[r²SCAN+D3(BJ)] 1T-titanium diselenide, +3% [1-100]/[0001] shear strain: electronic DOS in a window of about ±0.2 eV centered on the Fermi energy = 0.232 states/eV per atom, mean carrier speed at the Fermi energy = 3.273 10⁵ m/s, total energy per atom referenced to zero strain = 0.854 meV per atom, shear stress = 0.396 GPa
[r2SCAN meta-GGA] orthorhombic AlCu3 [No. 65], in the NiCu3 lattice: electronic DOS in a window of about ±0.2 eV centered on the Fermi energy = 0.268 states/eV per atom, mean carrier speed at the Fermi energy = 9.091 10⁵ m/s, Drude plasma energy ħω_p averaged over directions = 8.214 eV, ρ0λ averaged over transport directions = 7.831 10⁻¹⁶ Ω m²
[DFT (PBEsol)] monoclinic AgAuPt2 [No. 10], +1% biaxial strain parallel to (001): electronic DOS in a window of about ±0.2 eV centered on the Fermi energy = 0.534 states/eV per atom, mean carrier speed at the Fermi energy = 5.768 10⁵ m/s, total energy per atom referenced to zero strain = 3.514 meV per atom, half-trace of the in-plane stress tensor (compression negative) = 3.283 GPa
[DFT (PBEsol)] rhombohedral C3Mo2Nb3Ti [No. 146]: electronic DOS in a window of about ±0.2 eV centered on the Fermi energy = 0.459 states/eV per atom, Voigt–Reuss–Hill shear modulus = 114.3 GPa, polycrystalline Young's modulus (Hill) = 295.6 GPa, stiffness matrix element C11 = 449.9 GPa, stiffness matrix element C12 = 129.8 GPa, stiffness matrix element C13 = 136.6 GPa
[HSE06 hybrid DFT] monoclinic PtRhRu2 [No. 10] (remark: doubtful: the average over energy may be far from the value at the Fermi level itself, and can even change the other way): electronic DOS in a window of about ±0.2 eV centered on the Fermi energy = 0.886 states/eV per atom
[MS-PBEl] tetragonal GaNb2Ta [No. 123]: electronic DOS in a window of about ±0.2 eV centered on the Fermi energy = 0.525 states/eV per atom, mean carrier speed at the Fermi energy = 3.620 10⁵ m/s
[r2SCAN meta-GGA] tetragonal BaPdSi2Sn [No. 107], +4.5% [001]/[110] shear strain: electronic DOS in a window of about ±0.2 eV centered on the Fermi energy = 0.345 states/eV per atom, total energy per atom referenced to zero strain = 6.707 meV per atom, shear stress = 2.098 GPa
[WC] NbRuB [P-62m]: electronic DOS in a window of about ±0.2 eV centered on the Fermi energy = 0.630 states/eV per atom
[r2SCAN meta-GGA] orthorhombic CuW5 [No. 65], in the W5Ag lattice: electronic DOS in a window of about ±0.2 eV centered on the Fermi energy = 0.745 states/eV per atom, Drude plasma energy ħω_p averaged over directions = 4.094 eV, ρ0λ averaged over transport directions = 13.40 10⁻¹⁶ Ω m²
[HSE06 hybrid DFT] cubic CoLa3Sn [No. 221], -0.8% biaxial strain parallel to (111): electronic DOS in a window of about ±0.2 eV centered on the Fermi energy = 0.587 states/eV per atom, total energy per atom referenced to zero strain = 1.348 meV per atom, half-trace of the in-plane stress tensor (compression negative) = -0.926 GPa
[r²SCAN+D3(BJ)-ATM] rhombohedral SiZn [No. 166], in the ZnAl lattice: electronic DOS in a window of about ±0.2 eV centered on the Fermi energy = 0.369 states/eV per atom
[HSE06 hybrid DFT] rhombohedral AlCNb2 [No. 166]: electronic DOS in a window of about ±0.2 eV centered on the Fermi energy = 0.441 states/eV per atom, mean carrier speed at the Fermi energy = 5.030 10⁵ m/s
[HSE06 hybrid DFT] Zr2C [P-3m1], on the lattice of Nb2C: electronic DOS in a window of about ±0.2 eV centered on the Fermi energy = 0.413 states/eV per atom, mean carrier speed at the Fermi energy = 4.068 10⁵ m/s
[BLYP] tetragonal HfInIr2 [No. 139]: electronic DOS in a window of about ±0.2 eV centered on the Fermi energy = 0.247 states/eV per atom, mean carrier speed at the Fermi energy = 8.189 10⁵ m/s
[AM05] MoPt3Al2 [P4/mmm]: electronic DOS in a window of about ±0.2 eV centered on the Fermi energy = 0.519 states/eV per atom
[LAK] rhombohedral Al3Hf2Ni [No. 166]: electronic DOS in a window of about ±0.2 eV centered on the Fermi energy = 0.668 states/eV per atom
[HISS] trigonal CHf2N3Zr2 [No. 156]: electronic DOS in a window of about ±0.2 eV centered on the Fermi energy = 0.191 states/eV per atom
[r²SCAN+SOC] orthorhombic Ga2GeSnSr3 [No. 44]: electronic DOS in a window of about ±0.2 eV centered on the Fermi energy = 0.269 states/eV per atom
[DFT (PBEsol)] monoclinic CN2Ta2V4 [No. 5]: electronic DOS in a window of about ±0.2 eV centered on the Fermi energy = 0.462 states/eV per atom, Voigt–Reuss–Hill shear modulus = 149.0 GPa, polycrystalline Young's modulus (Hill) = 380.0 GPa, Poisson's ratio (Hill) = 0.275, longitudinal wave velocity of the polycrystalline aggregate = 6.979 km s⁻¹, speed of sound (shear waves, polycrystal) = 3.889 km s⁻¹
[HSE06 hybrid DFT] Pb2Ge3C [Imm2], on the lattice of Sn2Ge3C (remark: doubtful): electronic DOS in a window of about ±0.2 eV centered on the Fermi energy = 0.076 states/eV per atom
[HSE06 hybrid DFT] Ti2N [P-3m1], +3.6% shear strain between [11-20] and [1-100]: electronic DOS in a window of about ±0.2 eV centered on the Fermi energy = 0.658 states/eV per atom, mean carrier speed at the Fermi energy = 3.203 10⁵ m/s, total energy per atom referenced to zero strain = 8.835 meV per atom, shear stress = 6.198 GPa
[HSE06 hybrid DFT] TiRu2P2 [I4/mmm], on the lattice of ScRu2P2: electronic DOS in a window of about ±0.2 eV centered on the Fermi energy = 0.419 states/eV per atom
[r2SCAN meta-GGA] orthorhombic IrSiY2 [No. 38]: electronic DOS in a window of about ±0.2 eV centered on the Fermi energy = 0.629 states/eV per atom, mean carrier speed at the Fermi energy = 3.337 10⁵ m/s, Drude plasma energy ħω_p averaged over directions = 3.099 eV, ρ0λ averaged over transport directions = 21.18 10⁻¹⁶ Ω m²
[HSE06 hybrid DFT] cubic Al2FeMn [No. 225]: electronic DOS in a window of about ±0.2 eV centered on the Fermi energy = 0.268 states/eV per atom, spin polarisation of the electronic states near the Fermi level = -47.78 %, maximum spin magnetic moment on a single atom = 3.911 μ_B